Calculated properties

β-ZrF4(100) with one added ZrF4 unit, ligand transfer F* + SiCl3(CH3) → Cl* + SiFCl2(CH3), which hands Cl to the added Zr atom (originally bonded to 6 F), 1.54 nm² cell
functional: r2SCAN+rVV10
r(Cl–Zr) for the newly formed bond, product: 2.35 Å